First-principles data

tetragonal LaSCl in P4/nmm | r²SCAN+rVV10 shifted to the HSE06 gap | long-wavelength index of refraction 2.18 | ε$_{inf}$ 4.75 | RI at 589 nm 2.27 | long-wavelength Δn 0.086 | optical birefringence at 589 nm 0.108 | Abbe number 18
triclinic C$_{14}$H$_{13}$NO$_3$S in P$\bar{1}$ | r²SCAN+rVV10 | elastic stiffness constant C$_{44}$ 5.0 GPa | elastic stiffness constant C$_{55}$ 6.2 GPa | elastic stiffness constant C$_{66}$ 2.4 GPa | elastic stiffness constant C$_{14}$ -2.8 GPa | elastic stiffness constant C$_{15}$ -0.5 GPa | elastic stiffness constant C$_{16}$ 1.6 GPa
monoclinic Tl$_3$YPu$_2$Te$_6$ in C2/m | r²SCAN+rVV10 | m*$_{DOS}$ (electrons) 6.2 mₑ | conduction-band effective DOS at 300 K 3.9e+20 per cm³ | spacing of the two lowest conduction bands in the spin channel of the CBM 0.00 eV | m$_h$ 0.63 mₑ | density-of-states mass m$_d$* for holes 0.64 mₑ | hole effective density of states (Nv) at 300 K 1.3e+19 per cm³
monoclinic HfTeSe$_4$ in P2/m | r²SCAN+rVV10 | hole effective mass along the c axis 0.14 mₑ | m$_h$* (∥ a) 0.78 mₑ | hole effective mass along the b axis 0.84 mₑ
monoclinic LaRhCuSn$_2$ in P2$_1$/m | r2SCAN | reflectance at 450 nm 40 % | reflectance at 550 nm 46 % | reflectance at 633 nm 49 % | reflectance at 650 nm 52 %
HfTiIr in Imma | r2SCAN | nearest-neighbour bond length d(Ti–Ir) 2.60 Å | nearest-neighbour bond length d(Hf–Ir) 2.95 Å
tetragonal La$_2$CuAu$_3$Zn$_4$ in P$\bar{4}$m2 | r2SCAN | optical dielectric constant (real part, 633 nm) -9.5 | dielectric loss factor ε″ at 633 nm wavelength 11
Ca3Au8Sn in R3m | r2SCAN | cell volume per atom 21 A^3/atom
tetragonal Mn$_2$RhPt in P4/mmm | r2SCAN | CIELAB lightness L* 84 | CIELAB a* -2 | CIELAB b* -1 | metric chroma C*$_{ab}$ 3
Ru2I5Br in Amm2 | r²SCAN+rVV10 | formation energy from the elements -0.2 eV/atom
tetragonal Cu$_2$AuSbSe$_4$ in I$\bar{4}$2m | HSE06 | calculated band gap including spin-orbit coupling 0.00 eV
Sm2SiO4Se in Pbcm | r2SCAN | bulk modulus of elasticity 115 GPa
Na3FeH7 in P42/mnm | r2SCAN | nearest-neighbour bond length d(Fe–H) 1.51 Å | nearest-neighbour bond length d(Na–H) 2.18 Å
tetragonal ScCu$_5$Ga$_2$ in P4/mmm | r2SCAN | 4p orbital population per Ga atom (occupied states) 3.0 | occupied Ga 4p band centre relative to E$_F$ -3.41 eV
Sr3SiO5 in I4/mcm | r²SCAN shifted to the HSE06 gap | ordinary index n$_o$ at 589 nm (E ⊥ c) 1.80 | real part of the refractive index for E ∥ c at 589 nm 1.79 [expt.: Sr3SiO5 (P4/ncc): refractive index = 1.785 (at 589 nm, least principal value)]
tetragonal YVFe$_2$ in P4/mmm | r2SCAN | imaginary dielectric function ε$_2$ (interband only) at 0.5 eV 73 | imaginary dielectric function ε$_2$ (interband only) at 0.75 eV 41 | imaginary dielectric function ε$_2$ (interband only) at 1 eV 31 | imaginary dielectric function ε$_2$ (interband only) at 1.25 eV 31 | imaginary dielectric function ε$_2$ (interband only) at 1.5 eV 29 | imaginary dielectric function ε$_2$ (interband only) at 2 eV 23